Computed values

1. gas-phase NbO2Br fragmenting into NbO2 and atomic bromine: CCSD(T)//ωB97X-D3(BJ) (remark: not checked against measurements; some of this molecule's thresholds have a large triples correction) dissociation energy at 0 K 4.04 eV
2. gas-phase dissociation i-C4H10 → iBu + H, parent molecule: isobutane: r²SCAN-D4//ωB97X-D3(BJ) (remark: not checked against measurements) dissociation energy at 0 K 4.09 eV
3. reaction SiO(g) → Si(g) + O(g): CCSD(T)//ωB97X-D3(BJ) (remark: not checked against measurements) dissociation energy at 0 K 8.12 eV
4. unimolecular gas-phase decomposition of SiH3(SH) to SiH3 + SH: PBE0-D3(BJ)//ωB97X-D3(BJ) (remark: not checked against measurements) dissociation energy at 0 K 3.64 eV